| formula | space group | functional | isochoric specific heat at 298 K [J/(g K)] |
|---|---|---|---|
| CoPdPt2O6 | Cmmm | r2SCAN+U | 0.277 |
| Ba2MgBiSb | Cmc21 | r2SCAN+rVV10 | 0.193 |
| Sr3(BO3)As | P63/mmc | r²SCAN | 0.395 |
| Ca6PdO8 | Fm-3m | r²SCAN | 0.640 |
| tetragonal Zr2Pd2GaSb | I-42d, No. 122 | r²SCAN | 0.242 |
| rhombohedral CsNbF6 | R-3, No. 148 | r²SCAN | 0.495 |
| alpha-BaZrF6 | - | r²SCAN | 0.497 |
| orthorhombic DyNi(SO4)(OH)3 | Pnma, No. 62 | r2SCAN+U | 0.520 |
| orthorhombic PdPS | Pbcn, No. 60 | r2SCAN+rVV10 | 0.376 |
| orthorhombic ordered Cd0.5Zn0.5O | Pna21, No. 33 | r²SCAN | 0.393 |
| trigonal ordered K1.5Na0.5SO4 | P-3m1, No. 164 | r²SCAN | 0.753 |
| rhombohedral Rb6CaI8 | R-3, No. 148 | r2SCAN+rVV10 | 0.236 |